DFT results

compound; space group; system; functional; result
LaN2Ta; R-3m; -; DFT-r2SCAN; "ρ_calc 10.75 g cm⁻³; E_coh 6.76 eV atom⁻¹; DOS(EF) 0.36 per eV per atom"
Ag8CdGa6Mg16PbS32; P-42m; carriers: electrons; DFT-HSE06; minimum vertical separation between the two lowest conduction bands near the CBM (HSE06, up to 5 eV) 1.42 eV
La2SeTe4Ti; Pnma; -; r2SCAN+rVV10; formation energy -1.57 eV atom⁻¹
Si2Zr3; P4/mbm; (201)-oriented surface; DFT-r2SCAN; surface energy 1.96 J/m^2